Calculated properties

(2×1) reconstruction of clean Si(001), band of the rock of PH2 bonded to Si (one mode per cell) at the reacting site after the step PH3(g) → PH2* + H* (at the two atoms of one dimer (bare Si and bare Si)), 2.4 nm² surface cell by r2SCAN+rVV10 (remark: not checked against measurements; this method's intensities are noisy on Si and Ge, and weak ones by twofold or more; the product may have lower forms) -> integrated IR absorption intensity per cell, polarised along the surface normal 2.6 km/mol
Q³ α-cristobalite SiO$_2$(101) surface (4.9 SiOH nm⁻²), band of the Si-O stretch of OH bonded to Si (mixed with the motion of the slab's own bonds; the higher in wavenumber of 2 such; one mode per cell) at the reacting site before the step O-Hf(C5H5)(NMe2)2* → O-HfH(C5H5)(NMe2)* + MeN=CH2 (earlier: HfCp(NMe2)3 binds at O-H and loses NMe2 as HNMe2), 1.6 nm² surface cell by PBEsol (remark: not checked against measurements; rough, from few k-points) -> in-plane IR intensity per cell (x + y) 150 km/mol
β-Si$_3$N$_4$(0001) with 6.0 NH$_2$/nm² and 6.0 NH/nm², band of the antisymmetric N-H stretch of NH2 bonded to Mo (mixed with the antisymmetric N-H stretch of NH2 bonded to Si; one mode per cell) at the reacting site after the step N-MoF5* + NH3 → N-MoF4(NH2)* + HF (earlier: MoF6 binds at N-H and loses F as HF; one surface proton had also moved), 1.5 nm² surface cell by PBEsol (remark: not checked against measurements; the product may have lower forms) -> integrated IR absorption intensity per cell, polarised along the surface normal 11 km/mol
(0001)-oriented α-Al$_2$O$_3$ with a hydroxylated surface (15.3 bridging OH sites/nm²), band of the O-H stretch of hydrogen-bonded OH bonded to two Al and Hf (the higher in wavenumber of 2 such; one mode per cell) at the reacting site after the step O-HfCl3* + H2O → O-HfCl2(OH)* + HCl (earlier: HfCl4 binds at O-H and loses Cl as HCl), 1.4 nm² surface cell by PBEsol (remark: not checked against measurements; the product may have lower forms) -> integrated IR absorption intensity per cell, polarised along the surface normal 4.3 km/mol
amorphous InGaZnO$_4$ with 6.9 OH/nm², band of the O-H stretch of OH bonded to two Zn (the lower in wavenumber of 2 such; one mode per cell), 1.2 nm² surface cell by PBEsol (remark: not checked against measurements; one small patch, and a learned potential made the glass; rough, from few k-points) -> in-plane IR intensity per cell (x + y) 89 km/mol
pristine Ru(0001) slab, band of the skeletal bend at CH bonded to two C and Ru (mixed with the skeletal bend at C bonded to two C and N; 2 modes per cell) at the reacting site after the step aniline → NHPh* + H* (aniline dissociates at a bond to H), 1.0 nm² surface cell by PBEsol (remark: not checked against measurements; the product may have lower forms) -> integrated IR absorption intensity per cell, polarised along the surface normal 0.5 km/mol